Compound & Space group & Functional & Remark & Enthalpy of mixing ΔH_mix from the P-1 end members NiS6F2 and NiSe6F2 [meV atom⁻¹] \\
\hline
NiSe4S2F2 & #8 & HSE06 & doubtful: it includes the strain energy of another functional's geometry & 20.64 \\